DFT-PBE predicts that Li2Cu2TiS4 (I-42m, no. 121) (1:1 superlattice) has a heat of formation of -0.93 eV/atom.

HSEsol predicts that rutile TiO2 (P42/mnm) has a calculated band gap of 3.28 eV. As measured, it has a band gap of 3.0 eV (rutile, bulk).